Calculated properties

[ωB97M-V//ωB97X-D3(BJ)] gaseous SiH2(py), name: dihydrido(pyridine)silicon (remark: not checked against measurements): vertical ionization energy = 6.98 eV, adiabatic ionization energy = 6.45 eV, vertical electron affinity = 0.39 eV, adiabatic electron affinity = 0.79 eV, anion vertical detachment energy = 1.03 eV
[PBE0-D3(BJ)//ωB97X-D3(BJ)] gaseous GaF3(SMe2), name: (dimethyl sulfide)trifluorogallium (remark: not checked against measurements): vertical ionization energy = 10.87 eV, adiabatic ionization energy (the cation is in loosely held pieces) = 9.48 eV, adiabatic electron affinity (the anion is in loosely held pieces) = 1.09 eV, anion vertical detachment energy (the anion is in loosely held pieces) = 4.73 eV
[CCSD(T)//ωB97X-D3(BJ)] gaseous Sb(NH2)2, name: diamidoantimony (remark: not checked against measurements): vertical ionization energy = 6.86 eV, adiabatic ionization energy = 6.42 eV, vertical electron affinity = 0.39 eV, adiabatic electron affinity = 0.96 eV, anion vertical detachment energy = 1.14 eV
[B2GP-PLYP-D3(BJ)//ωB97X-D3(BJ)] gaseous SiH2(NCO), name: dihydrido(isocyanato)silicon (remark: not checked against measurements): vertical ionization energy = 8.54 eV, adiabatic ionization energy = 7.52 eV, vertical electron affinity = 1.13 eV, adiabatic electron affinity = 1.78 eV, anion vertical detachment energy = 2.45 eV
[PBE0-D3(BJ)//ωB97X-D3(BJ)] gaseous InMe(OEt), name: ethoxo(methyl)indium (remark: not checked against measurements): vertical ionization energy = 7.38 eV, adiabatic ionization energy = 6.40 eV, vertical electron affinity = 1.25 eV, adiabatic electron affinity = 1.66 eV, anion vertical detachment energy = 1.97 eV
[CCSD(T)//ωB97X-D3(BJ)] gaseous SiMe3(nPr), name: trimethyl(propyl)silane (remark: not checked against measurements): vertical ionization energy = 9.96 eV, adiabatic ionization energy = 8.93 eV
[ωB97M-V//ωB97X-D3(BJ)] gaseous WFCl5, name: pentachlorofluorotungsten (remark: not checked against measurements): vertical ionization energy = 11.38 eV, adiabatic ionization energy = 10.28 eV
[CCSD(T)//ωB97X-D3(BJ)] gaseous Bi(NH2), name: amidobismuth (remark: not checked against measurements): vertical ionization energy = 7.40 eV, adiabatic ionization energy = 7.31 eV, vertical electron affinity = 0.84 eV, adiabatic electron affinity = 0.97 eV, anion vertical detachment energy = 0.96 eV